Simulation summary

| Crystal | System | Functional | Remark | Result |
|---|---|---|---|---|
| reaction Mo(CH2CHCH2)Cp(CO)2* → Mo(CH2CHCH2)(CO)2* + (Cp)* on Mo(110) precovered with 1.7 CH2CHCH2 per nm² | slab area 1.75 × 10⁻¹⁴ cm² per cell | RPBE//rev-vdW-DF2 | an adsorbed state may be short-lived; a lower path may have been missed; only an estimate, as no saddle converged; DFT didn't follow the whole path | activation barrier from the adsorbed reactant 2.70 eV |
| amorphous InGaZnO4 (cooled at 270 K/ps) | O atom (bonded to 2 In and 1 Ga; 2.89 Å from the defect) at interstitial H (charge -1; as a hydroxyl; nearest metals Zn at 2.5 Å, Ga at 2.6 Å, Zn at 2.6 Å, Ga at 2.8 Å and In at 2.8 Å) | LAK on r2SCAN geometries | such values missed their lab check; a learned potential made the glass; it may ionize in a larger cell; metals trap two of the electrons, and in HSE06 such forms are almost never as stable as charge +1 | quadrupole coupling C_Q of ¹⁷O 3.35 MHz |
| gaseous Si(NMe2)2(OMe) | name: bis(dimethylamido)(methoxo)silicon | PBE0-D3(BJ)//ωB97X-D3(BJ) | not checked against measurements | vertical ionization energy 6.77 eV; adiabatic ionization energy 5.39 eV; vertical electron affinity 0.17 eV; adiabatic electron affinity 0.96 eV; anion vertical detachment energy 1.83 eV |
| (NH2 + H)/AlN(10-10) at a coverage of one NH2 on each surface Al and one H on each surface N | reaction N-AlMe(OiPr)* + NH2 → N-Al(OiPr)(CH2)* + NH3 (hydrogen abstraction by a radical; following N-H* + AlMe2(OiPr) → N-AlMe(OiPr)* + CH4; the grafted Al is bonded to one N and one NH2 of the surface), simulation box cross-sectional area: 0.93 nm2 | r2SCAN+rVV10 | charges from the smooth valence density | Bader charge of the reacting C atom at the transition state -0.74 e; Bader charge of the reacting H atom at the transition state 0.21 e; Bader charge of the reacting N atom at the transition state -1.00 e |
| the gas-phase dissociative electron attachment e⁻ + SeMe(SiH3) → SeMe + SiH3⁻ | - | ωB97M-V//ωB97X-D3(BJ) | not checked against measurements | thermochemical threshold energy at 0 K 1.66 eV |
| clean anatase TiO2(101) surface | ordered monolayer of the alcohol C12H26O (R-OH → RO* + H*, R = dodecyl, H* on a surface anion), 5.17 molecules/nm², 2 per cell | rev-vdW-DF2 | this kind of calculation missed its lab check; such changes were mostly too negative; protons moved, so the layer isn't quite the equation's product | change in work function on coating (the step in the vacuum level, with no band bending) -1.82 eV |
| added Bi atom in organosilicate glass (SiCOH), methyl-to-silicon ratio 2:3 | averaged over cells with only the lowest-energy site of each counted | DD-PBE0 on r2SCAN geometries | not checked against measurements; the glass is a bond-switching model | transition level above valence band (+2/+1) 3.10 eV; transition level above valence band (+1/0) 4.91 eV; transition level above valence band (0/-1) 7.45 eV |
| Hf0.5Zr0.5O2 in the tetragonal P42/nmc structure with Ga replacing 6.25% of the cations, charge-balanced by vacancies on 1.56% of the O sites | coherent with the (111) plane of the polar phase at -2% biaxial strain, in its own most stable orientation, one SQS supercell (Hf15Zr15Ga2O63) | r2SCAN+rVV10 | the tetragonal cell is distorted, and is tetragonal only on average | effective coordination number of O 3.2; mean bond length of O 2.116 Å |
| carbon outdiffusion at the palladium (111) surface | C coverage 1.7 nm⁻², lowest-energy subsurface site (depth ≤ 2.15 Å) → lowest-energy adsorption site | RPBE on rescaled rev-vdW-DF2 geometries | - | overall barrier (without zero-point energy) 0.79 eV |
| splitting of CH2CCH* into CH2* and CHC* on the NiSi2(111) surface with silicon as the outermost layer | - | rev-vdW-DF2 | - | C-C distance in the transition state (breaking bond) 2.83 Å; magnitude of the transition state's imaginary frequency (rigid slab) 228 cm-1; net Bader charge on the adsorbate in the transition state -2.32 e; zero-point correction to the forward barrier -0.14 eV |
| Br_ad on free-standing ML 2H-WS2 | - | HSE06 hybrid DFT | such sites, shapes and spins missed their lab check | net spin moment (charge +1) 0.0 μB; distance from the Br atom to its nearest neighbour, S (charge +1) 2.18 Å; height of the Br atom above the sheet's outer atomic plane (charge +1) 2.08 Å; Bader charge of the Br atom (charge +1) 0.05 e; net spin moment (charge 0) 1 μB; distance from the Br atom to its nearest neighbour, S (charge 0) 2.68 Å |
| the gas-phase ion-pair formation e⁻ + ZrCpF2 → ZrCpF⁺ + F⁻ + e⁻ | - | ωB97M-V//ωB97X-D3(BJ) | not checked against measurements | thermochemical threshold energy at 0 K 9.35 eV |
| ZnF2 (110) | reaction Zn* + 2 F* + Si(CH3)3(OCH3)(g) → Zn vacancy + ZnF(OCH3)(g) + SiF(CH3)3(g) at a top Zn atom (originally bonded to 5 F), periodic surface cell, 1.65 nm² in area | rev-vdW-DF2//r2SCAN+rVV10 | r2SCAN+rVV10 missed its lab check on which materials etch | overall reaction energy per atom removed 2.92 eV |
| clean Ru(0001) surface | reaction RuCp2 → C10H9Ru* + H* (by C-H scission; RuCp2 = bis(cyclopentadienyl)ruthenium) at a full inhibitor layer of butanal (bound by butanal → C4H7O* + ½ H2; 3.8 per nm²), less one molecule per cell,, surface cell area 1.57 nm², p = 10 Pa | transition-state theory on rev-vdW-DF2//r2SCAN+rVV10 | not checked against measurements; the inhibitors move aside, over an unknown barrier; with estimated vibrations | Arrhenius activation energy of the reaction from the adsorbed state (250 °C) 0.18 eV; log10 of the rate constant of the reaction from the adsorbed state in s⁻¹ (250 °C) 10.4; log10 of the reverse rate constant in s⁻¹ (250 °C) 5.2; log10 of the reaction probability per collision (250 °C) -0.1 |
| magnesium–rhenium neutral-atom pair in isolation | lab energies for Mg on stationary Re, classical scattering off the repulsive wall of the lowest electronic state found | scalar-relativistic r2SCAN | not checked against measurements | nuclear stopping cross section (at 113 eV) 88.2 eV Å²; nuclear stopping cross section (at 339 eV) 158 eV Å²; nuclear stopping cross section (at 1131 eV) 268 eV Å²; nuclear stopping cross section (at 3392 eV) 406 eV Å² |
| 4-formula-unit SrTiO3 perovskite supercell with 1 Ba substituted for Sr | epitaxial (111) film, misfit strain +2%, Pm symmetry | DFT-LDA | not checked against measurements; for one orientation of the dopants; its symmetry isn't settled | strain energy relative to the stress-free cell 50.2 meV per formula unit; mean in-plane stress (positive if tensile) 6.5 GPa |
| SiH3OC(CF3)(CHC(CF3)(O))* → SiH2OC(CF3)(CHC(CF3)(O))* + H* on Cu(111) | - | harmonic transition-state theory on RPBE//rev-vdW-DF2 | it probably has a faster way to split; the reactant is unbound in this method, so this means little | log10 of the forward rate constant in s⁻¹ (200 °C) 11.6; log10 of the forward rate constant in s⁻¹ (300 °C) 11.7; log10 of the forward rate constant in s⁻¹ (400 °C) 11.8 |
| amorphous Si3N4, surface groups: 4.3 NH2/nm² + 4.3 NH/nm² | reaction N-H* + hexyne → N-(hexyne·H)* (hexyne = 3-hexyne), 1.16 nm² of surface per supercell | rev-vdW-DF2//r2SCAN+rVV10 | r2SCAN+rVV10 missed its lab check on barriers; its edge-sharing tetrahedra may be unusually reactive; one patch of a glass that a learned potential made; the slab has a lower form | activation barrier (from the adsorbed state) 1.79 eV; transition-state energy (relative to the separated reactants) 1.10 eV |
| CH3/NiAl(110) adsorption system (Al/Ni-terminated, 6.4 CH/nm² preadsorbed) | slab area 0.94 × 10⁻¹⁴ cm² per cell | RPBE//rev-vdW-DF2 | the same calculation in rev-vdW-DF2 missed its lab check on clean surfaces; the layer rearranges into a lower form than its reference | adsorption energy (negative if bound) -1.13 eV; change in adsorption energy from the clean surface (positive if weaker) -0.01 eV |
| short-circuited Mo(110)/Pca2_1-Hf0.5Zr0.5O2(001)/Mo(110) heterostructure | 8 cation planes thick, ordered alloy, bcc Mo strained to fit the film, abrupt single-domain model, polarization counted from cubic fluorite, with 1 O added for each outermost cation at its top interface, at the bottom electrode | RPBE on r2SCAN+rVV10 geometries | the same calculation in r2SCAN+rVV10 missed its lab check; includes any change in the interface's bonding | change in the electron barrier on polarization switching (pointing away from the electrode minus toward it) 0.17 eV |
| hydrogenated amorphous carbon (a-C:H) with 36% H (modelled as C96H54) | one triplet O2 molecule, at one cell's lowest site, centred 2.58 Å from the nearest atom of the undisturbed glass, closest contact O to H 2.51 Å | r2SCAN+rVV10 | not checked against measurements; the glass is a bond-switching model; the search can miss sites where the gas takes an electron or reacts | solution energy (from the free gas, negative if bound) -0.38 eV; zero-point correction to the solution energy 0.01 eV |
| ferroelectric t-PbTiO3(001) (P4mm) between (001)-oriented platinum plates with no voltage across them | 17 cation planes thick, ending in PbO, at -1% biaxial strain, fcc Pt strained to fit the film, abrupt single-domain model, planes counted from the interface that the polarization points away from | r2SCAN+rVV10 | not checked against measurements | out-of-plane polar cation-anion offset in cation plane 7 0.51 Å; out-of-plane polar cation-anion offset in cation plane 8 0.38 Å; out-of-plane polar cation-anion offset in cation plane 9 0.52 Å; out-of-plane polar cation-anion offset in cation plane 10 0.38 Å; out-of-plane polar cation-anion offset in cation plane 11 0.52 Å; out-of-plane polar cation-anion offset in cation plane 12 0.38 Å |
| gas-phase reaction e + TiCl3(OSiH3) → TiCl3 + SiH3O⁺ + 2e with rearrangement of the cation | - | ωB97M-V//ωB97X-D3(BJ) | not checked against measurements; unsure, as CCSD(T) disagrees | thermochemical threshold energy at 0 K 10.63 eV |
| a free-standing (101) film of 5 cation layers cut from tetragonal (P42/nmc) HfO2 | indexed on a 3.6 × 3.6 × 5.2 Å cell, with 3 NH3 taken up on each face per 45 Å² cell | one-shot HSE06 on r2SCAN+rVV10 orbitals and geometries | not checked against measurements; it may have no barrier to the lower form; only metastable | surface energy (mean of both faces, relative to the crystal and free NH3 at 0 K) 0.34 J/m2; energy relative to the bulk monoclinic (P21/c) phase and free NH3 at 0 K 250.1 meV per cation; energy change from the bare film (per NH3 taken up, negative if favorable) -0.803 eV |